Calculations on IrVO4 (Cmcm, orthorhombic) with HSE yield a computed E_g of 1.74 eV.
With r²SCAN, we obtain for Sr4CaPtIn2 (Fmmm, orthorhombic) a computed E_g of 0.00 eV.
With HSE, we obtain for Ac2SbI3 (Pc) a computed E_g of 1.48 eV.
With HSE, we obtain for NaYCl4 (P2/c, monoclinic) a computed E_g of 6.04 eV.
Calculations on cubic CsPbCl3 (Pm-3m, cubic) with DD-r2SCANH with spin-orbit coupling yield a computed E_g of 2.34 eV.
With HSE, we obtain for NaNiF3 (Pm-3m, cubic) a computed E_g of 5.94 eV.
With PBE0, we obtain for PbLuAgF6 (Imm2, orthorhombic) a computed E_g of 5.91 eV.
With HSE, we obtain for SnI2F2 (Cmce, orthorhombic) a computed E_g of 1.32 eV.
Calculations on AgAuI2 (I-42d, tetragonal) with HSE yield a computed E_g of 1.52 eV.
With r2SCAN+D4, we obtain for (C2N2SCl2)(Cl2) (P-1, triclinic) a computed E_g of 3.18 eV.
Calculations on Tl2YMgOF5 (I4mm, tetragonal) (nonmagnetic calculation) with r²SCAN yield a computed E_g of 2.92 eV.
With HSE, we obtain for CsTlF4 (P21/c) a computed E_g of 4.48 eV.